Computed values

rhombohedral PbZnTe₂ (R3m, rhombohedral), (0001) biaxial strain, ε = +1%
functional: SG4
electron band mass: 0.20 m_e

monoclinic Li₂N₂C₂SO (Pm, monoclinic)
functional: HSE06+D3(BJ)
electron band mass: 1.54 m_e

hexagonal Mg₄Nb₂O₉ (P6₃/m, hexagonal)
functional: GGA-PBEsol
electron band mass: 1.03 m_e

monoclinic Cs₃Tl₂GaO₆ (C2/m, monoclinic), (010) biaxial strain, ε = +1.5%
functional: GGA-PBEsol
electron band mass: 0.28 m_e

tetragonal CuCd₂ScTe₄ (I4̄2m, tetragonal)
functional: LDA
electron band mass: 0.49 m_e

double perovskite NaBa₂O₆I
functional: BEEF-vdW
electron band mass: 0.52 m_e

Cu6TaVTe8 (P-4m2), +3% biaxial strain in the (110) plane, other dimensions held
functional: r²SCAN
electron band mass: 1.32 m_e

monoclinic SnGa₄S₇ (Pc, monoclinic), (001) biaxial strain, ε = -1%
functional: GGA-PBEsol
electron band mass: 0.38 m_e

monoclinic C₈H₄N₂S₂ (P2₁/c, monoclinic), at 6 gigapascals
functional: LDA
remark: doubtful
electron band mass: 3.73 m_e

trigonal MgHgCdS₃ (P3m1, trigonal), lattice parameters set to MgHgZnS₃ values
functional: LDA
electron band mass: 0.12 m_e

monoclinic C₃H₂F₆O₄S₂ (P2₁, monoclinic), at 2 gigapascals
functional: HSE06+D3
electron band mass: 3.19 m_e

Cs3Li3As2 (R-3m)
functional: LDA (VWN)
electron band mass: 0.18 m_e